Simulation summary

With r2SCAN+rVV10 on rescaled rev-vdW-DF2 geometries, we obtain for the Ir_Ru defect 2.3 Å below the Ru(10$\bar{1}$1) surface (remark: the same calculation in rev-vdW-DF2 missed its lab check on pure metals) a formation energy of substitutional Ir on the Ru site (referenced to the elemental solids) of -0.10 eV and an E$_{segr}$ from a like site at 4.4 Å depth to this site (negative if exothermic) of 0.14 eV.
Calculations on the Ir_Pd defect 2.3 Å below the Pd(111) surface with RPBE on rescaled rev-vdW-DF2 geometries (remark: the same calculation in rev-vdW-DF2 missed its lab check on pure metals) yield a formation energy of substitutional Ir on the Pd site (referenced to the elemental solids) of 0.47 eV and an E$_{segr}$ from a like site at 4.5 Å depth to this site (negative if exothermic) of 0.03 eV.
Calculations on Ti in place of one Si atom in the top plane of the Si-terminated C49-TiSi2(021) surface (axes a < c < b) with rev-vdW-DF2 (remark: this method missed its lab check on pure metals; the real surface would probably be partly covered by its own adatoms; metastable, as the impurity lies lower away from the site) yield a formation energy of substitutional Ti on the Si site (referenced to the elemental solids) of 0.79 eV and an E$_{segr}$ from a like site at 5.4 Å depth to this site (negative if exothermic) of 0.18 eV.
With r2SCAN+rVV10 on rescaled rev-vdW-DF2 geometries, we obtain for Zr substituting for one Mo atom at a depth of 4.6 Å in Si-terminated hexagonal MoSi$_2$(10$\bar{1}$1) (remark: the same calculation in rev-vdW-DF2 missed its lab check on pure metals) a formation energy of substitutional Zr on the Mo site (referenced to the elemental solids) of 0.30 eV.
With BEEF-vdW on rescaled rev-vdW-DF2 geometries, we obtain for substitutional Nb at the W site 5.1 Å below the Si-terminated (112) surface of tetragonal WSi$_2$ (remark: the same calculation in rev-vdW-DF2 missed its lab check on pure metals) a formation energy of substitutional Nb on the W site (referenced to the elemental solids) of -0.30 eV.
With RPBE on rescaled rev-vdW-DF2 geometries, we obtain for the Pd_Zr defect 1.1 Å beneath the Si-terminated (021) surface of ZrSi$_2$ (axes c < a < b) (remark: the same calculation in rev-vdW-DF2 missed its lab check on pure metals) a formation energy of substitutional Pd on the Zr site (referenced to the elemental solids) of 1.60 eV and an E$_{segr}$ from a like site at 4.6 Å depth to this site (negative if exothermic) of -1.16 eV.
Calculations on H substituting for one Si atom at a depth of 5.0 Å in Si/Ti-terminated TiSi(210) (axes b < c < a, H sits at the side of the vacancy, whose formation is included) with RPBE on rescaled rev-vdW-DF2 geometries (remark: the same calculation in rev-vdW-DF2 missed its lab check on pure metals) yield a substitution energy of H for Si, H from gaseous ½ H$_2$, Si returned to solid Si of 1.87 eV.
Calculations on substitutional Pt at the Ti site 1.1 Å below the Si/Ti-terminated Ti$_5$Si$_3$(0001) surface with RPBE on rescaled rev-vdW-DF2 geometries (remark: the same calculation in rev-vdW-DF2 missed its lab check on pure metals) yield a formation energy of substitutional Pt on the Ti site (referenced to the elemental solids) of -0.01 eV and an E$_{segr}$ from a like site at 3.8 Å depth to this site (negative if exothermic) of -0.09 eV.
Calculations on Pd in place of one Nb atom in the top plane of the Nb(110) surface with BEEF-vdW on rescaled rev-vdW-DF2 geometries (remark: the same calculation in rev-vdW-DF2 missed its lab check on pure metals) yield a formation energy of substitutional Pd on the Nb site (referenced to the elemental solids) of -1.06 eV and an E$_{segr}$ from a like site at 4.6 Å depth to this site (negative if exothermic) of -0.32 eV.